First-principles data

Task: estimate the PW6B95-D3(BJ)//ωB97X-D3(BJ) result for the RhCl2 + CH3Cl abstraction channel of the gas-phase RhCl3 + CH3 reaction (remark: the same calculation in ωB97M-V missed its lab check on transition metals' reaction enthalpies; a ground state's spin is unsure).
Answer: 298 K reaction enthalpy -157.2 kJ/mol

Task: estimate the r2SCAN+rVV10 result for the band of the bend of OH bonded to Si (the lower in wavenumber of 2 such; one mode per cell) at the reacting site after the step O-H* + SiH3(NiPr2) → O-SiH3* + HNiPr2 on α-cristobalite SiO$_2$(101) slab bearing 4.9 single silanols (≡Si-OH) per square nanometer of surface (1.6 nm² cell) (remark: not checked against measurements; the product may have lower forms; less sure, as it couples to atoms that were held).
Answer: absolute IR intensity A per cell (E-field perpendicular to the surface) 25 km/mol

Task: estimate the PBEsol + Landauer transport result for Cl solute at the Σ9 (221)[1$\bar{1}$0] STGB in fcc Ir (substituting for Ir, 2.25 solute atoms per nm²) (remark: the same calculation in r2SCAN missed its lab check on pure metals' clean boundaries; may not be converged).
Answer: Δγ$_{GB}$ (specific resistance change from the clean GB) 0.079 fΩ m², area-specific resistance 0.689 fΩ m², 1 − T̄ (T̄ = mean electron transmission probability) 57.7 % and Landauer conductance per unit cross-sectional area 0.8372 ×10¹⁵ S/m²

Q: What does r2SCAN ΔSCF on r2SCAN+rVV10 geometries give for a C atom (bonded to 3 H and Al, and to In of the surface) of intact adsorbed AlMe3 on bare amorphous InGaZnO$_4$ substrate (coverage 0.86 per nm²) (remark: its lab check passed, but had no case like this; one small patch, and a learned potential made the glass; at best metastable, as a reacted form is lower)?
A: The C 1s XPS binding energy referred to the vacuum level of the surface before adsorption and calibrated to a single measured peak is 289.56 eV.

Task: estimate the RPBE//rev-vdW-DF2 result for the reaction of adsorbed Zn(C$_2$H$_5$) with adsorbed H to form adsorbed Zn and adsorbed C$_2$H$_6$ on Ru(0001).
Answer: activation energy E$_a$ (reference: reactants adsorbed separately) 1.58 eV

Q: What does optB88-vdW//rev-vdW-DF2 give for B6O in R-3m (remark: not checked against measurements)?
A: The enthalpy of formation at 298 K from α-boron and O$_2$ gas at 1 bar (harmonic approximation) is -0.748 eV/atom.

Q: What does r2SCAN+rVV10 give for SiMe3(OEt) adsorbed on amorphous Al2O3 with 7.2 OH per nm² (coverage 0.90 per nm², intact) (remark: one small patch, and a learned potential made the glass; the surface is metastable, as it has a lower form)?
A: The surface preparation energy (distortion to the adsorption geometry) is 0.58 eV, the distortion energy of the adsorbate, E$_{dist}$,ads is 0.29 eV, the interaction energy between the distorted adsorbate and distorted surface is -2.07 eV and the nonlocal correlation contribution to the adsorption energy (dispersion) is -0.51 eV.

Task: estimate the binary-encounter-Bethe (BEB) theory on Hartree-Fock orbitals with an ωB97M-V threshold result for gaseous ZnCl(OMe) (name: chloro(methoxo)zinc) (remark: not checked against measurements).
Answer: Maxwellian-averaged ionization rate coefficient at an electron temperature of 2 eV 1.7e-16 m³/s, Maxwellian-averaged ionization rate coefficient at an electron temperature of 3 eV 1.6e-15 m³/s, Maxwellian-averaged ionization rate coefficient at an electron temperature of 5 eV 1.1e-14 m³/s and Maxwellian-averaged ionization rate coefficient at an electron temperature of 10 eV 6.3e-14 m³/s

Task: estimate the DFT-HSE06 result for Au on Si's site next to N on Si's site in diamond cubic Si in Fd-3m (charge -1, spin 1/2, about Cs symmetry, nucleus: Si with 4 Si at 2.36 Å, 5.87 Å from the atom with the most spin, mean of 2 alike) (remark: the isotropic part lacks core polarization).
Answer: ²⁹Si principal hyperfine coupling constant (smallest in magnitude) -9.37 MHz, ²⁹Si A-tensor principal component of second-largest magnitude -9.64 MHz and ²⁹Si HF tensor principal value A$_{ii}$ (largest in magnitude) -15.1 MHz

Task: estimate the optB88-vdW//rev-vdW-DF2 result for atomic H coadsorbed with 7.1 preadsorbed SiCl per nm² on Mo(110) (1.12 nm² cell) (remark: the same calculation in rev-vdW-DF2 missed its lab check on clean surfaces).
Answer: ΔE$_f$ (vs. H$_2$(g)) -0.16 eV and ΔE$_{ads}$ relative to the clean surface (positive = weaker adsorption) 0.51 eV

Q: What does B3LYP-D4/C-PCM with no outer waters give for [Ni(SO$_4$)(OH)(H$_2$O)$_4$]− in water (octahedral, triplet, ligand bound by 1 sulfuryl O; ligand, in any protonation state: sulfate)?
A: The bond length from Ni to the ligand's sulfuryl O is 2.083 Å, the Ni–O distance to the hydroxido ligand is 1.998 Å, the length of the shortest Ni–OH₂ bond is 2.111 Å and the longest Ni–OH2 bond length is 2.177 Å.

Task: estimate the DFT-HSE06 result for N on O's site in amorphous In-Zn oxide (In:Zn = 1:1) (at an O site originally bonded to Zn at 1.87 Å, Zn at 1.95 Å, In at 2.03 Å) (remark: a learned potential made the glass; not checked against measurements, and a related check on crystals missed; a single hole may be bound too weakly; one site in one model).
Answer: defect correlation energy U_eff 0.29 eV

Q: What does rev-vdW-DF2 give for the surface reaction MoCl$_5$_ad → MoCl$_4$_ad + Cl_ad on Si-terminated MoSi$_2$(112) (tetragonal phase) in the presence of 7.3 coadsorbed H per nm² (1.24 nm² cell) (remark: the surface itself rearranges; the layer rearranges into a higher form than its reference, and a lower one may exist)?
A: The Mo-Cl bond length in the transition state (breaking bond) is 3.06 Å, the absolute value of the transition-state imaginary frequency, frozen slab is 57 cm-1, the q$_{Bader}$(ads) at the TS is -1.67 e and the zero-point energy contribution to the forward activation barrier is -0.01 eV.

Q: What does B2GP-PLYP-D3(BJ)//ωB97X-D3(BJ) give for the gas-phase ion-pair formation e⁻ + SiH3(OSiMe3) → SiH2(OSiMe3)⁺ + H⁻ + e⁻ (remark: not checked against measurements)?
A: The thermodynamic threshold (T = 0 K) is 9.95 eV.

Task: estimate the r2SCAN+rVV10 result for the reaction Ru(cymene)(chd) → Ru(cymene)* + chd (Ru(cymene)(chd) = (1,3-cyclohexadiene)(p-cymene)ruthenium) on amorphous HfO$_2$ surface with an OH density of 6.7 nm⁻² (1.19 nm² cell) (remark: this method missed its lab check on barriers; a lower path may exist; crowded by its periodic images; one patch of a glass that a learned potential made).
Answer: activation energy E$_a$ referenced to the adsorbed state 3.30 eV and apparent barrier (transition state vs. separated reactants) 1.85 eV

Task: estimate the LC-ωPBE-D3(BJ)/SMD//B3LYP-D4 result for the aqueous-phase hydrolysis of the In-O linkage by H$_3$O⁺ in the In(OH)F(H$_2$O)-OIn(OH)$_2$(H$_2$O) cluster representing In$_2$O$_3$ (3 further explicit waters, etchant at 1 mol/L, hydrolysis) (remark: this method missed its lab check; the metal has fewer neighbors than in many solids, so may react far more easily than its film; the metal may hold too few waters; ωB97M-V's barriers on metals are below measured ones; forms with a further bridge, which can be much lower, were left out).
Answer: ΔG‡(25 °C, largest rise from reactants or any earlier minimum) 54.0 kJ/mol and log10 of the Eyring rate constant per bond (s⁻¹) at 25 °C and 1 M etchant 3.3